Computed values

Within B3LYP-D4/C-PCM with no outer waters, aqueous [TiO(H3SiO4)2(OH)2]²⁻ (distorted square pyramidal, singlet, ligand bound by 2 O, protonated at O ×6; ligand, in any protonation state: silicate) is found to have a shortest Ti–O_lig distance of 2.010 angstrom, a longest Ti–O_L distance of 2.035 angstrom, a Ti–O(oxo) bond distance of 1.688 angstrom, a shortest Ti–O(hydroxide) distance of 1.945 angstrom and a greatest titanium–oxygen distance to coordinated OH⁻ of 1.998 angstrom.